Computed values

Within r2SCAN, Sr4Nb2O9 (space group Immm) is found to have a formation energy relative to the convex hull of 67 meV atom⁻¹, an energy of cohesion of 6.16 eV/atom and a D_calc of 4.99 g cm⁻³.